DFT results

With r²SCAN, we obtain for an In atom (bonded to 6 O; 2.52 Å from the defect) at an O vacancy holding one H (charge -1; as H on metal; the missing O was bonded to 2 Ga and 1 Zn; nearest metals Ga at 1.6 Å, Zn at 1.7 Å, Ga at 2.1 Å, Ga at 3.1 Å and Zn at 3.5 Å) in amorphous InGaZnO4 (cooled at 3 K/ps) (remark: such values missed their lab check, which had only other elements; a learned potential made the glass; it may ionize in a larger cell; metals trap two of the electrons, and in HSE06 such forms are almost never as stable as charge +1) a ¹¹⁵In quadrupolar coupling constant C_Q of 257 MHz and an electric field gradient asymmetry parameter of 0.22.